Hf2NbN3 (P-3m1), uniaxial strain ∥ [0001]: +3% by PET-OMAD-S (machine-learned potential) → energy relative to the unstrained cell 8.624 meV/atom, uniaxial stress, positive in tension 7.884 GPa
AgNO3 (silver(I) nitrate) (R3c), uniaxial strain ∥ [0001]: +2% by PBEsol → energy relative to the unstrained cell 0.142 meV/atom, uniaxial stress, positive in tension 0.382 GPa
NaCuO (I4/mmm), +1.5% uniaxial strain along [100] by PBE → energy relative to the unstrained cell 0.610 meV/atom, uniaxial stress, positive in tension 0.917 GPa
W2MoS5Se, atomically thin sheet, uniaxial ε = -1% along the shortest lattice translation by CHGNet 0.3.0 (machine-learned potential) → energy relative to the unstrained cell 0.648 meV/atom, uniaxial stress, positive in tension -0.710 N/m
CaF2-type cobalt disilicide, -0.8% equibiaxial strain in (110) by GFN1-xTB (tight binding) → energy relative to the unstrained cell 1.294 meV/atom, mean in-plane stress, positive in tension -1.931 GPa
Ta2CS (Amm2), ε_biax = +2.4% in the (001) plane, all other strains zero by PBEsol → energy relative to the unstrained cell 20.24 meV/atom, mean in-plane stress, positive in tension 9.175 GPa
Sn6GeSi9 (R3m), uniaxial strain ∥ [11-20]: -1% by PBE → energy relative to the unstrained cell 0.844 meV/atom, uniaxial stress, positive in tension -0.938 GPa
Ga5P3As2 (R3m), uniaxial strain ∥ [1-100]: -4.5% by PET-OMat-S (machine-learned potential) → energy relative to the unstrained cell 16.12 meV/atom, uniaxial stress, positive in tension -5.182 GPa
sillimanite (Al2SiO5), uniaxial strain ∥ [001]: +2% by PET-MAD-S 1.6 (machine-learned potential) → energy relative to the unstrained cell 3.036 meV/atom, uniaxial stress, positive in tension 4.761 GPa
Cd4S3Te (P3m1), -3.6% equibiaxial strain in (0001) by r²SCAN → energy relative to the unstrained cell 21.52 meV/atom, mean in-plane stress, positive in tension -3.345 GPa
TiSnSSe3, atomically thin sheet, uniaxial ε = +3% along the shortest lattice translation by PET-MAD-S 1.6 (machine-learned potential) → energy relative to the unstrained cell 5.322 meV/atom, uniaxial stress, positive in tension 1.403 N/m
TaNb3P4 (C2), -1.5% biaxial strain in the (001) plane by r²SCAN+D3(BJ)-ATM → energy relative to the unstrained cell 10.78 meV/atom, mean in-plane stress, positive in tension -7.457 GPa
HfTiO4 (hafnium titanate) (P2/c), ε_biax = +1.6% in the (001) plane, all other strains zero by PBE → energy relative to the unstrained cell 7.780 meV/atom, mean in-plane stress, positive in tension 6.617 GPa
TiWO5 (Pmn2_1), applied [010]–[001] shear of +2.25% by PBE → energy relative to the unstrained cell 1.156 meV/atom, shear stress 1.210 GPa
WMoN2 (P3m1), +2.4% equibiaxial strain in (0001) by PET-MAD-S 1.6 (machine-learned potential) → energy relative to the unstrained cell 9.897 meV/atom, mean in-plane stress, positive in tension 5.748 GPa
InGa2AlO6 (Cm), +1.5% equibiaxial strain in (001) by PBE → energy relative to the unstrained cell 4.452 meV/atom, mean in-plane stress, positive in tension 4.329 GPa
Li2AuSn (F-43m), -1.2% equibiaxial strain in (111) by SevenNet-l3i5 (machine-learned potential) → energy relative to the unstrained cell 1.447 meV/atom, mean in-plane stress, positive in tension -1.104 GPa
Ba3SnS5 (I4/mcm), ε_biax = +3% in the (001) plane, all other strains zero by PET-OMAD-S+D3(BJ) (machine-learned potential) → energy relative to the unstrained cell 12.15 meV/atom, mean in-plane stress, positive in tension 2.268 GPa
Hg2SeTe (P-4m2), uniaxial strain ∥ [001]: -1.5% by MACE-MPA-0 (machine-learned potential) → energy relative to the unstrained cell 0.469 meV/atom, uniaxial stress, positive in tension -0.286 GPa
Ga2AlP3 (P3m1), uniaxial strain ∥ [1-100]: -1.2% by PBE → energy relative to the unstrained cell 1.208 meV/atom, uniaxial stress, positive in tension -1.515 GPa
WMoSe4, atomically thin sheet, both in-plane lattice constants changed by -2% by PET-MAD-S 1.6 (machine-learned potential) → energy relative to the unstrained cell 11.87 meV/atom, mean in-plane stress, positive in tension -2.989 N/m
Sb2SeTe2, atomically thin sheet, both in-plane lattice constants changed by +3% by PBEsol → energy relative to the unstrained cell 12.95 meV/atom, mean in-plane stress, positive in tension 2.220 N/m
CaLa2HfZn4 (R-3m), uniaxial strain ∥ [0001]: -1% by MACE-MPA-0 (machine-learned potential) → energy relative to the unstrained cell 0.589 meV/atom, uniaxial stress, positive in tension -0.813 GPa
Al6AsP2Sb3 (Cm), uniaxial strain ∥ [001]: -1.6% by PBE+D3(BJ) (remark: doubtful: it includes the strain energy of another functional's geometry) → energy relative to the unstrained cell -0.584 meV/atom